Simulation summary

## bare Mo(110), C atom (in C2H6Al; bonded to 3 H and Al) of reacted AlMe2Cl (split into C2H6Al (on Mo) and Cl (on Mo)), coverage 0.89 per nm²
PBEsol ΔSCF on r2SCAN+rVV10 geometries results
remark: its lab check passed, but had no case like this; other products may be lower
C 1s core-level binding energy (CLBE, Fermi-level reference, aligned to one measured peak): 283.36 eV

## Si(110) surface with each topmost Si atom capped by one hydrogen atom, reaction Si-H* + Si2H6 → Si-SiH3* + SiH4, cell footprint 1.25 nm²
r2SCAN+rVV10 results
remark: not checked against measurements
ΔE, separated reactants → adsorbed products: -0.34 eV
ΔE_rxn (separated reactants → separated products): -0.20 eV
reaction energy for desorption of the gaseous product: 0.14 eV

## GaN (wurtzite), -1% biaxially strained (0001) film, concerted polarization flip through the flat-layered hexagonal structure
PBEsol results
remark: not checked against measurements
activation barrier for ferroelectric switching: 612.7 meV per formula unit

## a-SiO2 with a surface OH coverage of 4.1 per nm², reaction [C2H3O2]* + Hf(NO3)4 → NO3* + [C2H3O2]Hf(NO3)3 at a full inhibitor layer of acetic acid (bound by AcOH + OH* → C2H3O2* + H2O; 3.4 per nm²), less one molecule per cell,, cell footprint 1.45 nm²
r2SCAN+rVV10 results
remark: not checked against measurements; one patch of a glass that a learned potential made; the slab has a lower form
ΔE‡ relative to the separated reactants: 0.53 eV
transition-state energy relative to the adsorbed state: 2.02 eV
ΔE, separated reactants → adsorbed products: -0.53 eV
ΔE_rxn (separated reactants → separated products): 0.08 eV